Simulation summary

Q: What does DFT (PBEsol) give for InGa2As2Sb (space group Cm) (under -1% of biaxial strain in the (001) plane (on the ordered crystal's own axes))?
A: The unit cell dimension a is 7.308 Å, the cell length b is 12.54 Å and the c-axis length is 4.149 Å.

Task: estimate the DFT (PBE) result for GaInN2 (space group P-4m2).
Answer: unit cell dimension a 3.378 Å and c-axis length 4.841 Å

Q: What does PBE+D3(BJ) give for ZrHfSe6 (space group Pm)?
A: The unit cell dimension a is 5.328 Å, the cell length b is 3.699 Å, the c-axis length is 9.330 Å, the crystallographic density Dx is 6.767 g/cm^3, the avg. NN distance rNN is 2.569 Å and the angle between the a and c axes of the conventional cell is 97.08 deg.

Task: estimate the DFT (PBE) result for CuMgPI (space group Pmm2).
Answer: unit cell dimension a 3.761 Å, cell length b 4.347 Å and c-axis length 6.438 Å

Task: estimate the PBE+D3(BJ) result for WNbS2Se2 (space group P-6m2).
Answer: unit cell dimension a 3.290 Å and c-axis length 12.27 Å

Q: What does PBE+D3(BJ) give for an antimony-on-tin substitution in PtSnS2Se2 (space group P3m1) (1 in every 4 substituted)?
A: The unit cell dimension a is 3.702 Å, the c-axis length is 11.06 Å, the average distance from the impurity site to the 6 nearest atoms is 2.692 Å and the relative change in mean atomic volume is -0.005 %.

Q: What does DFT (r2SCAN) give for spinel tricobalt tetrasulfide?
A: The unit cell dimension a is 9.253 Å.
Experimentally, Co3S4 (Fd-3m) has a = 9.42 Å (H1_1 (spinel type), diffraction).

Task: estimate the DFT (r2SCAN) result for ZnSnSb2 (space group I-42d).
Answer: unit cell dimension a 6.313 Å, c-axis length 12.67 Å, crystallographic density Dx 5.624 g/cm^3, avg. NN distance rNN 2.693 Å and shortest interatomic distance 2.645 Å
Measurements on it find a = 6.273, c = 12.546 Å (chalcopyrite, 298 K) and a density of 5.752 g/cm³ (chalcopyrite, X-ray).